Calculated properties

Within r2SCAN, an O atom (bonded to 1 In and 2 Ga; 2.69 Å from the defect) at interstitial H (charge +1; as a hydroxyl; nearest metals Zn at 2.4 Å, Zn at 2.4 Å, In at 2.5 Å, In at 2.6 Å and Ga at 2.7 Å) in amorphous phase of In-Ga-Zn-O with 2:1:2 cation stoichiometry (remark: not checked against measurements; a learned potential made the glass; without the cell's charged background, about 0.2 eV higher per unit of positive charge; with the core hole its sign may differ) is found to have an initial-state O 1s core-level shift (CLS) from the mean O binding energy in the defect-free film of 0.42 eV and an initial-state O 1s core-level binding energy shift relative to the same atom in the defect-free structure of 0.13 eV.
the reaction CH3N(CH)CH2* → CH3N(CH)CH* + H* on Al/Ru-terminated RuAl(110) was studied in rev-vdW-DF2 (remark: not checked against measurements), where its reaction energy for separately adsorbed reactants and products equals -0.35 eV.